Calculated properties

r2SCAN+rVV10 predicts that Pnma CaH2(011) on F-43m GaAs(110) has a W_sep of 1.04 J/m², a shortest interatomic distance across the interface of 1.67 Å and an interface dipole (ID) of -1.65 eV.
DFT-r2SCAN gives chromia (R-3c) a formation energy from the elements of -2.45 eV atom⁻¹. In experiments on it, the formation enthalpy is -1139.7 kJ/mol (298 K).
r2SCAN+rVV10 with HSE06 band edges predicts that the hexagonal GaN(10-10)/monoclinic ZnSiO3(100) heterojunction has a valence band offset of GaN with respect to ZnSiO3 of 1.64 eV and a conduction band offset of GaN with respect to ZnSiO3 of -0.707 eV.
HSE06 + SOC predicts that the AlP1−xSbx (x = 0.125)/AlP1−xSbx (x = 0.25) heterojunction (substrate: AlP0.8125Sb0.1875(001)) has a conduction band offset of AlP0.75Sb0.25 with respect to AlP0.875Sb0.125 of 0.0716 eV, a valence band offset of AlP0.875Sb0.125 with respect to AlP0.75Sb0.25 of -0.276 eV, a calculated Eg(AlP0.875Sb0.125) of 1.69 eV and a calculated Eg(AlP0.75Sb0.25) of 1.48 eV.
r2SCAN+rVV10 gives cubic NaBr(100) on a hexagonal BN(0001) substrate a W_sep of 0.232 J/m², a shortest interatomic distance across the interface of 3.50 Å and an interface dipole (ID) of 0.225 eV.
r2SCAN+rVV10 predicts that cubic ScS(100) on an orthorhombic BaSiO3(001) substrate (remark: this method failed a lab check: work of separation) has a W_sep of 0.621 J/m².
r2SCAN+rVV10 with HSE06 band edges gives the β-Ag2MoO4(110)/tetragonal InGaSb2(100) [zincblende (110)] heterojunction a valence band offset of Ag2MoO4 with respect to InGaSb2 of -2.15 eV and a conduction band offset of Ag2MoO4 with respect to InGaSb2 of 1.23 eV.
DFT-r2SCAN gives Heusler Cu2HfAl (Fm-3m) a B0 of 149 GPa.
r2SCAN+rVV10 gives Heusler Co2FeSi(110) on a C-type Pr2O3(110) substrate (remark: this method failed a lab check: work of separation) a W_sep of 1.45 J/m².
r2SCAN+rVV10 with HSE06 band edges gives cubic LaP(100) covered by cubic CoSi(100) (remark: this method failed a lab check: a barrier's change between two metals on one substrate) an Ec − EF at the interface of -0.360 eV and an EF − Ev at the interface of 0.434 eV.
r2SCAN+rVV10 with HSE06 band edges gives monolayer MoSi2N4 on Au(111) (remark: this method failed a lab check: a barrier's change between two contacts, against spectra) an Ec − EF at the interface of 0.832 eV and an EF − Ev at the interface of 1.54 eV.
r2SCAN+rVV10 gives monoclinic LaTaO4(001) on a tetragonal CuInS2(110) substrate, coincidence cell 2 a W_sep of 0.953 J/m², a shortest interatomic distance across the interface of 2.05 Å and an interface dipole (ID) of -1.66 eV.
r2SCAN+rVV10 with HSE06 band edges gives the Pd(111)/HfSiO4(100) (zircon structure) interface an Ec − EF at the interface of 3.26 eV.
r2SCAN+rVV10 with HSE06 band edges predicts that the cubic BeSe(110)/cubic SrTiO3(100) heterojunction has a valence band offset of BeSe with respect to SrTiO3 of 1.45 eV and a conduction band offset of BeSe with respect to SrTiO3 of 1.45 eV.
r2SCAN+rVV10 predicts that AlB2-type YSi2(10-10) on a tetragonal AgInS2(110) substrate, coincidence cell 4 has a shortest interatomic distance across the interface of 2.17 Å and an interface dipole (ID) of -0.0939 eV.
DFT-r2SCAN gives a film of Ir3Mo on a-HfO2 (remark: a learned potential made the glass) a separated-electrode WF of 4.60 eV and an unrelaxed work of adhesion of 2.65 J/m².